Calculated properties

| Formula | System | Theory | Remark | Baseline mean ICOHP per surviving Al–Al back bond, prior to modification, surface Al that goes on to bond 2 added O [eV] | Final-state average ICOHP of the unbroken back bonds to Al of surface Al atoms having 2 added O neighbours [eV] |
|---|---|---|---|---|---|
| bare Al(100) following oxygen adsorption, 18.9 × 10¹⁴ cm⁻² O added | 1.27 nm² surface cell | r²SCAN+rVV10 | a rebuilt layer, which a real surface needn't reach; from a provisional projection | -1.78 | -1.42 |